DFT results

We ran r2SCAN+rVV10 on GePH4Cl3 (R3m) and found that its magnetic moment is 0.00 μB/atom.
When NaTa$_2$Sb (P4/nmm, tetragonal) is calculated with r2SCAN+rVV10, the bulk modulus is 48 GPa.